DFT results

Pt3RhAl4 (space group Im-3m) by MACE-MPA-0 (machine-learned potential) -> maximum phonon frequency at Γ (simulation cell) 271.1 1/cm